Calculated properties

With LAK ΔSCF on r2SCAN geometries, we obtain for an O atom (of a hydroxyl; neighbours Ga at 2.03 Å (which has 5 O), Ga at 2.10 Å (5 O), In at 2.31 Å (6 O); H at 0.971 Å; 0.97 Å from the defect) at interstitial H (charge +1; as a hydroxyl; nearest metals Ga at 2.5 Å, In at 2.6 Å, Ga at 2.6 Å, Ga at 2.7 Å and In at 2.8 Å) in amorphous In-Ga oxide (In:Ga = 1:1) (remark: a learned potential made the glass; includes a lasting rearrangement of the glass; without the cell's charged background, about 0.2 eV higher per unit of positive charge) a core-level O 1s binding-energy shift (relative to its element's mean in the defect-free film) of 1.59 eV.
With LAK on r2SCAN geometries, we obtain for SnO2 (P42/mnm) with I on 2.08% of the O sites (1.1×10²¹ cm⁻³) (periodic array of neutral dopants, at the undoped r2SCAN lattice, site symmetry m, no spin-orbit coupling) (remark: not checked against measurements; another form is close in energy, and other methods may prefer it) a shift on doping of the lowest level into which the valence band edge splits of -0.144 eV, a spectral weight of the lowest level into which the valence band edge splits of 62 %, a shift on doping of the second-lowest level into which the valence band edge splits of 0.036 eV, a spectral weight of the second-lowest level into which the valence band edge splits of 12 %, a shift on doping of the third-lowest level into which the valence band edge splits of 0.242 eV and a spectral weight of the third-lowest level into which the valence band edge splits of 14 %.
Calculations on solid C12H37B2N5Si2 (SMILES CN(C)B(N[Si](C)(C)C)N(B(N(C)C)N(C)C)[Si](C)(C)C) (molecular crystal, space group P21/c, 4 formula units per primitive cell) with rev-vdW-DF2 (remark: this method missed its lab check on differences between like compounds) yield a change in zero-point energy on sublimation of -3.2 kJ/mol.
Calculations on NO on Ir(111) with 2.5 Me-amd nm⁻² preadsorbed (1.61 nm² cell, Me-amd: N,N'-dimethylacetamidinate) with RPBE//rev-vdW-DF2 (remark: the same calculation in rev-vdW-DF2 missed its lab check on clean surfaces) yield an adsorption energy (negative if bound) of -1.80 eV.
Calculations on a Ru interstitial defect in ordered ZnSe₀.₂₅S₀.₇₅ in P4̄3m (an ordered alloy) with DD-RSH-CAM (remark: a lower state may be missing; this method missed its lab check on levels) yield an emission width at 300 K (electron capture at charge +2) of 0.41 eV.
With PBEsol on r2SCAN geometries, we obtain for Mn_i in a-SiN:H ([H] = 20 at.%) (charge 0, mean over cells' lowest sites) (remark: not checked against measurements; the glass is a bond-switching model; the guest binds to a flaw of the glass in some cells) a solution energy (against bulk Mn) of 1.45 eV and a solution energy (against a free Mn atom) of -3.10 eV.
Calculations on an O atom (bonded to 3 Ga; 2.91 Å from the defect) at an O vacancy (charge +2; the missing O was bonded to 3 Ga and 1 Zn; nearest metals Zn at 2.3 Å, Ga at 2.4 Å, Ga at 2.5 Å, Ga at 2.6 Å and Ga at 3.2 Å) in amorphous Ga-Zn oxide (Ga:Zn = 5:1) with HSE06 on r2SCAN geometries (remark: such values missed their lab check; a learned potential made the glass; includes a lasting rearrangement of the glass) yield a quadrupole coupling C_Q of ¹⁷O of 4.30 MHz.
Calculations on a Bi substitutional on Ga in beta-gallia (charge +1, spin 1/2, on the Ga site with 6 O at a mean 2.00 Å, about Cs symmetry, nucleus: Ga with 6 O at 1.91 to 2.12 Å, 3.16 Å from the atom with the most spin, mean of 2 alike) with HSE (remark: the isotropic part lacks core polarization) yield an isotropic ⁶⁹Ga hyperfine coupling a of -13.2 MHz and an axial ⁶⁹Ga hyperfine coupling b (A∥ = a + 2b) of 0.28 MHz.
With r2SCAN on HSE06 geometries, we obtain for a defect pair of a Si substitutional on Al and a Li substitutional on Al in wurtzite aluminium nitride in P6₃mc (charge 0, spin 1/2, about C1 symmetry, nucleus: N with 3 Al at 1.88 to 1.89 Å and 1 Li at 2.36 Å, with the most spin) a quadrupole coupling eQVzz/h of ¹⁴N of 4.87 MHz and a net spin on the atom (in its Voronoi cell) of 0.679 electrons.
Calculations on an O atom (bonded to 4 Zn; 2.99 Å from the defect) at interstitial H (charge +1; as a hydroxyl; nearest metals Zn at 2.3 Å, Zn at 2.5 Å, Zn at 2.5 Å, Zn at 2.5 Å and In at 2.6 Å) in amorphous In-Zn-O with In:Zn = 1:3 with r²SCAN (remark: such values missed their lab check; a learned potential made the glass) yield a quadrupole coupling C_Q of ¹⁷O of -1.88 MHz and a field-gradient asymmetry η of 0.29.
With r²SCAN, we obtain for a Ga atom (bonded to 4 O and 1 H; to 6 O without the defect; 1.77 Å from the defect) at an O vacancy holding one H (charge -1; as H on metal; the missing O was bonded to 1 In, 2 Ga and 1 Zn; nearest metals Ga at 1.8 Å, In at 1.9 Å, Ga at 2.3 Å, Zn at 2.3 Å and Ga at 3.5 Å) in amorphous In-Ga-Zn oxide (In:Ga:Zn = 3:2:1) (remark: such values missed their lab check; a learned potential made the glass; metals trap two of the electrons, and in HSE06 such forms are almost never as stable as charge +1; the sign means little, as η is near 1) a quadrupole coupling C_Q of ⁷¹Ga of -11.4 MHz and a field-gradient asymmetry η of 0.95.
With TASK, we obtain for the arsenic vacancy with 2 added hydrogen atoms near the interface of Al₂O₃ on As-terminated In₀.₅Ga₀.₅As(001) (1.1 Å into the In0.5Ga0.5As from interface 1, the upper As-terminated (001) face of In0.5Ga0.5As against Al2O3) (remark: one site in one model; one charge is only metastable; the passivant doesn't stay bonded at the defect; its depth differs with its charge; the same calculation in HSE06 missed its lab check) a transition level above valence band of In0.5Ga0.5As (+5/+4) of -0.12 eV, a transition level above valence band of In0.5Ga0.5As (+5/+3) of -0.85 eV, a transition level above valence band of In0.5Ga0.5As (+4/+3) of -1.57 eV, a transition level above valence band of In0.5Ga0.5As (+3/+1) of -0.77 eV and a transition level above valence band of In0.5Ga0.5As (+2/+1) of -1.69 eV.
Calculations on layered hexagonal (held flat) Zn0.67Mg0.33O with Ga on 8.33% of the cation sites and compensating vacancies on 4.17% of the cation sites (stress-free, one quasi-random Zn26Mg16Ga4O48 cell) with r²SCAN (remark: not checked against measurements) yield an energy relative to the wurtzite phase of 15.6 meV per formula unit.
With r2SCAN-D4//ωB97X-D3(BJ), we obtain for the addition MoO₂(acac)2(g) + SiH₄(g) → Mo(SiH₃O)(acac)2(OH)(g) (acac: acetylacetonate) (remark: not checked against measurements) a reaction enthalpy at 298 K of -93.7 kJ/mol.
Calculations on N₂O(a) → NO(a) + N(a) on the Mo(110) surface with a preadsorbed oxygen density of 10.7 atoms/nm² (1.12 nm² cell) with harmonic transition-state theory on rev-vdW-DF2 (remark: this method missed its lab check on clean surfaces' barriers; the layer rearranges into a higher form than its reference, and a lower one may exist; the layer has a lower arrangement that the search missed; the barrier may be far too high, as the path may not begin at the reactant's lowest pose; the barrier may be far too high, as the top wasn't joined to the reactant; no saddle, as the path falls straight to the products) yield a log10 of the backward rate constant in s⁻¹ (300 °C, per site at unit coverages) of -13.0.
Calculations on the reaction S-H* + TiCl4 → S-TiCl3* + HCl (first ligand exchange) on 2×1-reconstructed Ge(100) with SH and H sharing each dimer and no alternation of the SH side along the row (1.28 nm² cell) with r2SCAN+rVV10 (remark: this method missed its lab check on barriers) yield an activation barrier (from the adsorbed state) of 0.75 eV, a transition-state energy (relative to the separated reactants) of 0.27 eV, a reverse barrier (from the adsorbed products) of 0.03 eV and an overall barrier (largest rise from any state to a later one, desorption included) of 0.75 eV.
Calculations on a defect pair of a Sc substitutional on Si and a Sc substitutional on Si in 4H-carborundum (on the quasi-cubic site of Si and the quasi-cubic site of Si, net spin 1 μB at charge -1 and 0 μB at charge -2) with HSE (remark: the pair isn't bound at some charges; such values missed their lab check) yield an emission width at 0 K (electron capture at charge -1) of 0.39 eV and an emission width at 0 K (hole capture at charge -2) of 0.34 eV.
With rev-vdW-DF2, we obtain for CH₂CHCHCH* + O* -> CH₂CHCCH* + OH* on Rh (100) (remark: not checked against measurements) a reaction energy (each species adsorbed separately) of -0.37 eV.
Calculations on Na on Mg's site next to Na on Mg's site in MgO in Fm-3m (charge 0, spin 1, about D2h symmetry) with r2SCAN on HSE06 geometries (remark: HSE06, which gave the structure, may spread the hole too far) yield a net spin on all the Mg atoms of -0.05 electrons, a net spin on all the Na atoms of 0.01 electrons and a net spin on all the O atoms of 2.03 electrons.
Calculations on an O vacancy with 2 F atoms added near the interface between Al₂O₃ and Si(001) (0.2 Å into the amorphous Al2O3 from interface 1, the upper (001) face of Si against Al2O3) with HISS (remark: one site in one model; not checked against measurements) yield a passivation reaction energy (negative if exothermic) exchanging atoms with F2 molecules (Fermi level at mid-gap of Si) of -8.39 eV and a passivation reaction energy (negative if exothermic) from 2 HF, releasing H2 (Fermi level at mid-gap of Si) of -2.31 eV.
With RPBE//rev-vdW-DF2, we obtain for the reaction RuH2(PF3)4(g) + AlH3(N(CH3)3)(g) → RuAl(s) + N(CH3)3(g) + 4 PF3(g) + 5/2 H2(g) (remark: this method missed its lab check, putting depositions too far uphill) an electronic reaction energy of 0.19 eV, a reaction free energy with each gas at 1 bar (200 °C) of -3.89 eV, a reaction free energy with each gas at 1 bar (300 °C) of -4.66 eV and a reaction free energy with each gas at 1 bar (400 °C) of -5.43 eV.
Calculations on an O atom (bonded to 2 Ga and 1 Zn; 2.73 Å from the defect) at an O vacancy holding one H (charge +1; as H on metal; the missing O was bonded to 2 Ga and 1 Zn; nearest metals Ga at 2.1 Å, Zn at 2.4 Å, Ga at 2.5 Å, Ga at 2.6 Å and Zn at 3.2 Å) in amorphous Ga-Zn oxide (Ga:Zn = 2:1) with r²SCAN (remark: not checked against measurements; a learned potential made the glass; without the cell's charged background, about 0.2 eV higher per unit of positive charge; with the core hole its sign may differ) yield an initial-state O 1s binding-energy shift (relative to its element's mean in the defect-free film) of 0.01 eV and an initial-state O 1s binding-energy shift (relative to the same atom without the defect) of 0.01 eV.
Calculations on dissolved K in TiSi2 in Cmcm (rich limits set by the pure elements or spontaneous vacancies, ignoring other compounds) with r²SCAN (remark: this method missed its lab check) yield an equilibrium activation energy of diffusion by Si vacancies, from its most stable site (Ti-rich) of 0.39 eV and an equilibrium activation energy of diffusion by Si vacancies, from its most stable site (Si-rich) of 1.89 eV.
Calculations on an adsorbed Pd6 cluster on the basal plane of monolayer 1T-SnS₂ with r2SCAN+rVV10 (remark: this method missed its lab check; reactions weren't searched for, so a lower one may exist) yield an energy of a form that breaks surface bonds, relative to the lowest intact form of -1.24 eV.